reaction Rh(CH2CHCH2)3(g) + 18 HCOOH(g) → Rh(s) + 27 CO(g) + 33/2 H2(g) + 9 H2O(g); ωB97M-V with measured sublimation enthalpies (remark: this method missed its lab check); 298 K reaction enthalpy 15.58 eV
conversion of one MoO2Cl2(g) with 3 CH3CH2OH(g) to Mo(s), releasing 3 CH3CHO(g), 2 HCl(g) and 2 H2O(g); ωB97M-V with measured sublimation enthalpies (remark: this method missed its lab check); 298 K reaction enthalpy 1.05 eV
the reaction Ru(cymene)(tmm)(g) + 19 O2(g) → Ru(s) + 14 CO2(g) + 10 H2O(g), cymene: p-cymene, tmm: trimethylenemethane; ωB97M-V with measured sublimation enthalpies (remark: this method missed its lab check); 298 K reaction enthalpy -82.42 eV
reaction Ir(CH2CHCHCH2)Cp(g) + 1/4 N2H4(g) → Ir(s) + CpH(g) + CH2CHCHCH2(g) + 1/4 N2(g); ωB97M(2) with measured sublimation enthalpies (remark: the same calculation in ωB97M-V missed its lab check); 298 K reaction enthalpy 0.34 eV
the reaction Ni(acac)2(g) + 2 Al(CH3)3(g) → Ni(s) + 2 Al(acac)(CH3)2(g) + C2H2(g) + 2 H2(g), acac: acetylacetonate; ωB97M-V with measured sublimation enthalpies (remark: this method missed its lab check); 298 K reaction enthalpy -1.96 eV